First-principles data

We ran r²SCAN on ZrRuPtZn intermetallic (space group F$\bar{4}$3m, No. 216) and found that its Zr 4d projected DOS at the Fermi level (states/eV per Zr atom) is 0.11, its Ru 4d projected DOS at the Fermi level (states/eV per Ru atom) is 0.14, its Pt 5d projected DOS at the Fermi level (states/eV per Pt atom) is 0.058 and its Zn 3d projected DOS at the Fermi level (states/eV per Zn atom) is 0.002.
When NbSbO4 (space group Cm) is calculated with r2SCAN shifted to the HSE06 gap, the direct-transition absorption onset at α = 1 × 10⁴ cm⁻¹ is 4.44 eV, the calculated absorption onset relative to the band gap is 0.86 eV, the direct-transition absorption onset at α = 10 × 10⁴ cm⁻¹ is 4.50 eV, the direct absorption coefficient at 589 nm is 0.00 per μm and the photovoltaic efficiency limit of a 0.5 μm film from direct optical transitions is 0.0 %.
When MgGa3Al (space group Cmce) is calculated with r²SCAN, the formation enthalpy is 0.02 eV atom⁻¹.
We ran r²SCAN on ScNi$_3$Ga$_2$ intermetallic (space group P6/mmm, No. 191) and found that its reflectance at a wavelength of 450 nm is 40 %, its reflectance at a wavelength of 550 nm is 50 %, its reflectance at a wavelength of 633 nm is 52 % and its reflectance at a wavelength of 650 nm is 55 %.
We ran r²SCAN on LaRh$_3$Sb (lanthanum rhodium antimonide) (space group Imma, No. 74) and found that its ρλ along the worst axis is 21.7 ×10⁻¹⁶ Ω m².
When SrCaGa intermetallic (space group Pnma, No. 62) is calculated with r²SCAN, the bandwidth of hyperbolic dispersion is 0.00 eV and the average imaginary part of the interband relative permittivity (800–2500 nm) is 30.
We ran r²SCAN on CrAu$_{14}$Al intermetallic (space group Amm2, No. 38) and found that its average partial charge on chromium by Bader partitioning is 1.02 e, its average partial charge on gold by Bader partitioning is -0.21 e and its average partial charge on aluminum by Bader partitioning is 1.97 e.
When ScMnRh$_2$ intermetallic (space group Fm$\bar{3}$m, No. 225) is calculated with r2SCAN with spin–orbit coupling, the orbital magnetic moment of manganese with spins along the a axis is 0.009 Bohr magnetons and the orbital magnetic moment of rhodium with spins along the a axis is 0.014 Bohr magnetons.
When Co$_2$Al$_2$Ge (cobalt aluminum germanide) (space group P$\bar{3}$m1, No. 164) is calculated with r²SCAN, the 4p-projected electron count per Ge site in the occupied bands is 2.9 and the occupied Ge 4p band center relative to the Fermi level is -4.43 eV.
We ran r²SCAN on Sr$_2$MgPd$_3$As$_4$ (strontium magnesium palladium arsenide) (space group P$\bar{4}$m2, No. 115) (remark: metallic, and in good metals electrons carry most of the heat) and found that its K/G is 2.61, its longitudinal speed of sound is 4.36 km s⁻¹, its S-wave velocity V$_S$ is 2.19 km s⁻¹, its average sound velocity is 2.46 km s⁻¹, its characteristic Debye temperature Θ is 267 K and its amorphous limit of the lattice thermal conductivity is 0.65 W m-1 K-1.
When Ba$_3$Bi$_2$InO$_9$ (barium bismuth indium oxide) (space group P$\bar{3}$m1, No. 164) is calculated with r²SCAN, the luminous transmittance of a 10 nm thick film is 85 %, the bandwidth of hyperbolic dispersion is 0.59 eV and the average imaginary part of the interband relative permittivity (800–2500 nm) is 0.60.
We ran HSE on KTlS$_3$ (potassium thallium sulfide) (space group Cmc2$_1$, No. 36) and found that its calculated min. direct gap is 1.68 eV, its calculated energy gap including spin-orbit interaction is 1.41 eV and its calculated lowest direct energy gap with spin–orbit effects is 1.44 eV.